Task: estimate the harmonic transition-state theory on rev-vdW-DF2 result for the reaction (CH3)2NNH2* → CH3N(CH2)NH2* + H* on Ru(0001) precovered with 1.9 chd per nm² (1.59 nm² cell, chd: 1,3-cyclohexadiene) (remark: this method missed its lab check on clean surfaces' barriers; any barrier to entering the layer is left out; may be too fast, as any rise to the separated fragments isn't counted).
Answer: log10 of the reactive uptake coefficient at 300 °C, excluding site blocking by the layer 0.0

Q: What does harmonic transition-state theory on rev-vdW-DF2 give for SiH2I2(ads) → SiHI2(ads) + H(ads) on NbSi2(10-12) (Si termination, Cl precoverage 9.1 nm⁻²) (periodic surface cell of 1.53 square nanometres) (remark: this method missed its lab check on clean surfaces' barriers; the layer has a lower arrangement that the search missed; the surface itself rearranges; counts from the reactant's rearranged layer; the top may be too high, as its layer is in a higher form than the reactant's; the search may have missed a lower arrangement of the layer; may include a further rebuilding of the surface)?
A: The log10 of the reactive uptake coefficient at 300 °C, excluding site blocking by the layer is -16.6.

Task: estimate the harmonic transition-state theory on rev-vdW-DF2 result for H2* → 2 H* on Co/Si-terminated CoSi(100) with 8.5 Cl atoms per nm² preadsorbed (periodic surface cell of 1.17 square nanometres) (remark: this method missed its lab check on clean surfaces' barriers; the surface itself rearranges; any barrier to entering the layer is left out).
Answer: log10 of the reactive uptake coefficient at 300 °C, excluding site blocking by the layer -3.2

Task: estimate the harmonic transition-state theory on r2SCAN+rVV10//rev-vdW-DF2 result for the SiH2N(CH3)2–H bond-breaking step SiH3N(CH3)2* → SiH2N(CH3)2* + H* on Si-terminated NiSi2(111) with 5.2 CH2CHCH2 nm⁻² preadsorbed (periodic surface cell of 1.15 square nanometres) (remark: the same calculation in rev-vdW-DF2 missed its lab check on clean surfaces' barriers; the layer has a lower arrangement that the search missed; the surface itself rearranges; the search may have missed a lower arrangement of the layer; the barrier may be too low, as DFT didn't follow the whole path; may be too fast, as any rise to the separated fragments isn't counted).
Answer: log10 of the reactive uptake coefficient at 300 °C, excluding site blocking by the layer -18.1

Q: What does harmonic transition-state theory on optB88-vdW//rev-vdW-DF2 give for the reaction H2O2* → 2 OH* on Rh(111) precovered with 3.0 PF3 per nm² (1.01 nm² cell) (remark: the same calculation in rev-vdW-DF2 missed its lab check on clean surfaces' barriers; any barrier to entering the layer is left out)?
A: The log10 of the reactive uptake coefficient at 300 °C, excluding site blocking by the layer is 0.0.

Q: What does harmonic transition-state theory on rev-vdW-DF2 give for the WSi2(112) surface reaction SiH3Cl* → SiH3* + Cl* (tetragonal structure, Si-terminated slab, 8.0 at./nm² of preadsorbed Cl) (periodic surface cell of 1.24 square nanometres) (remark: this method missed its lab check on clean surfaces' barriers; the layer has a lower arrangement that the search missed; the surface itself rearranges; may include a further rebuilding of the surface)?
A: The log10 of the reactive uptake coefficient at 300 °C, excluding site blocking by the layer is -20.2.

Task: estimate the harmonic transition-state theory on optB88-vdW//rev-vdW-DF2 result for the elementary step CH3CH2OH* → CH2CH2OH* + H* on CH2CHCH2-covered Mo(110) with 2.7 preadsorbed CH2CHCH2 per nm² (periodic surface cell of 1.12 square nanometres) (remark: the same calculation in rev-vdW-DF2 missed its lab check on clean surfaces' barriers; any barrier to entering the layer is left out).
Answer: log10 of the reactive uptake coefficient at 300 °C, excluding site blocking by the layer -3.7

Q: What does harmonic transition-state theory on r2SCAN+rVV10//rev-vdW-DF2 give for SiHCl3(ads) → SiCl3(ads) + H(ads) on TiSi2(111) (C54 phase, Si termination, F precoverage 13.2 nm⁻²) (periodic surface cell of 1.36 square nanometres) (remark: the same calculation in rev-vdW-DF2 missed its lab check on clean surfaces' barriers; the barrier may be too high, as the path starts above the reactants' lowest state; the surface itself rearranges; counts from the reactant's rearranged layer; the top may be too high, as its layer is in a higher form than the reactant's; the search may have missed a lower arrangement of the layer; may include a further rebuilding of the surface; the layer is metastable; may be too fast, as any rise to the separated fragments isn't counted)?
A: The log10 of the reactive uptake coefficient at 300 °C, excluding site blocking by the layer is -20.5.

Task: estimate the harmonic transition-state theory on optB88-vdW//rev-vdW-DF2 result for the reaction Cu(iPr-amd)* → Cu(CH3CH(CH2)NC(CH3)NCH(CH3)CH3)* + H* on Al-terminated θ-CuAl2(001) precovered with 2.7 CH3CH(CH2)CH3 per nm² (1.83 nm² cell, iPr-amd: N,N'-diisopropylacetamidinate) (remark: the same calculation in rev-vdW-DF2 missed its lab check on clean surfaces' barriers; the surface itself rearranges; counts from the reactant's rearranged layer; the search may have missed a lower arrangement of the layer; may be too fast, as any rise to the separated fragments isn't counted).
Answer: log10 of the reactive uptake coefficient at 300 °C, excluding site blocking by the layer 0.0

Q: What does harmonic transition-state theory on RPBE//rev-vdW-DF2 give for the reaction Ni(Me-amd)2* → Ni(CH3NC(CH3)NCH2)(Me-amd)* + H* on Al/Ni-terminated NiAl(110) precovered with 12.2 Al per nm² (1.64 nm² cell, Me-amd: N,N'-dimethylacetamidinate) (remark: the surface itself rearranges; may be too fast, as any rise to the separated fragments isn't counted)?
A: The base-10 logarithm of the reactive sticking coefficient at 300 °C is 0.0.

Q: What does harmonic transition-state theory on optB88-vdW//rev-vdW-DF2 give for Si2H6(ads) → SiH3SiH2(ads) + H(ads) on Mo3Si(110) (Si termination, F precoverage 17.7 nm⁻²) (periodic surface cell of 1.35 square nanometres) (remark: the same calculation in rev-vdW-DF2 missed its lab check on clean surfaces' barriers; the surface itself rearranges; the layer rearranges into a higher form than its reference, and a lower one may exist)?
A: The log10 of the reactive uptake coefficient at 300 °C, excluding site blocking by the layer is -22.8.

Q: What does harmonic transition-state theory on r2SCAN+rVV10//rev-vdW-DF2 give for Ti(CH3)Cl3* → TiCl3* + CH3* on H-precovered, Al-terminated Al3Ti(110) (17.1 H/nm²) (periodic surface cell of 1.4 square nanometres) (remark: the same calculation in rev-vdW-DF2 missed its lab check on clean surfaces' barriers; the saddle has no imaginary mode on a rigid slab; the layer rearranges into a higher form than its reference, and a lower one may exist; the search may have missed a lower arrangement of the layer; any barrier to entering the layer is left out; may be too fast, as any rise to the separated fragments isn't counted)?
A: The log10 of the reactive uptake coefficient at 300 °C, excluding site blocking by the layer is 0.0.

Q: What does harmonic transition-state theory on optB88-vdW//rev-vdW-DF2 give for the SiH2CH3–H bond-breaking step SiH3CH3* → SiH2CH3* + H* on Si-terminated TaSi2(10-12) with 7.9 CH3 nm⁻² preadsorbed (periodic surface cell of 1.53 square nanometres) (remark: the same calculation in rev-vdW-DF2 missed its lab check on clean surfaces' barriers; the layer has a lower arrangement that the search missed; the surface itself rearranges; counts from the reactant's rearranged layer; the top may be too high, as its layer is in a higher form than the reactant's; only an estimate, as no saddle converged)?
A: The log10 of the reactive uptake coefficient at 300 °C, excluding site blocking by the layer is -5.5.

Task: estimate the harmonic transition-state theory on RPBE//rev-vdW-DF2 result for the reaction ScCp3* → ScCp2* + (Cp)* on Al/Sc-terminated Al3Sc(111) precovered with 6.9 CH3 per nm² (periodic surface cell of 2.03 square nanometres) (remark: the surface itself rearranges; the layer rearranges into a higher form than its reference, and a lower one may exist; any barrier to entering the layer is left out; only an estimate, as no saddle converged; may be too fast, as any rise to the separated fragments isn't counted).
Answer: log10 of the reactive uptake coefficient at 300 °C, excluding site blocking by the layer -21.9

Q: What does harmonic transition-state theory on r2SCAN+rVV10//rev-vdW-DF2 give for AlCl3* dissociation to AlCl2* and Cl* on the Al/Rh-terminated RhAl(110) surface at a preadsorbed F coverage of 11.9 nm⁻² (periodic surface cell of 1.01 square nanometres) (remark: the same calculation in rev-vdW-DF2 missed its lab check on clean surfaces' barriers; the surface itself rearranges; counts from the reactant's rearranged layer; may include a further rebuilding of the surface; any barrier to entering the layer is left out; may be too fast, as any rise to the separated fragments isn't counted)?
A: The log10 of the reactive uptake coefficient at 300 °C, excluding site blocking by the layer is 0.0.

Q: What does harmonic transition-state theory on r2SCAN+rVV10//rev-vdW-DF2 give for the splitting of surface-bound AlH(CH3)2 into surface-bound Al(CH3)2 and H on the Al/Ir-terminated (110) face of IrAl already carrying 2.9 PF3 adsorbates per square nanometer (periodic surface cell of 1.02 square nanometres) (remark: the same calculation in rev-vdW-DF2 missed its lab check on clean surfaces' barriers; no saddle, as the path falls straight to the products)?
A: The log10 of the reactive uptake coefficient at 300 °C, excluding site blocking by the layer is 0.0.

Q: What does harmonic transition-state theory on r2SCAN+rVV10//rev-vdW-DF2 give for the reaction Mo(PF3)6* → Mo(PF3)5* + PF3* on Si-terminated tetragonal MoSi2(112) precovered with 1.8 PF3 per nm² (periodic surface cell of 1.65 square nanometres) (remark: the same calculation in rev-vdW-DF2 missed its lab check on clean surfaces' barriers; counts from the reactant's rearranged layer; may be too fast, as any rise to the separated fragments isn't counted)?
A: The log10 of the reactive uptake coefficient at 300 °C, excluding site blocking by the layer is -9.5.

Q: What does harmonic transition-state theory on optB88-vdW//rev-vdW-DF2 give for the reaction AlH(CH3)2* → AlH(CH3)* + CH3* on Al-terminated Al3Ta(110) precovered with 8.6 CH3O per nm² (1.4 nm² cell) (remark: the same calculation in rev-vdW-DF2 missed its lab check on clean surfaces' barriers; the layer has a lower arrangement that the search missed; the surface itself rearranges; the layer rearranges into a higher form than its reference, and a lower one may exist; only an estimate, as no saddle converged)?
A: The log10 of the reactive uptake coefficient at 300 °C, excluding site blocking by the layer is -11.8.

Task: estimate the harmonic transition-state theory on rev-vdW-DF2 result for the reaction Ni(CH2CHCH2)(Cp)* → Ni(CH2CHCH2)* + (Cp)* on Ni/Si-terminated NiSi(111) precovered with 2.6 H per nm² (periodic surface cell of 1.16 square nanometres) (remark: this method missed its lab check on clean surfaces' barriers; the barrier may be too high, as the path starts above the reactants' lowest state; the layer rearranges into a higher form than its reference, and a lower one may exist; DFT didn't follow the whole path; may be too fast, as any rise to the separated fragments isn't counted).
Answer: log10 of the reactive uptake coefficient at 300 °C, excluding site blocking by the layer -0.2